DFT results

TiZrN2 (P4/mmm), +3% strain along [001], no Poisson relaxation
functional: r2SCAN
theoretical E_gap: 0.00 eV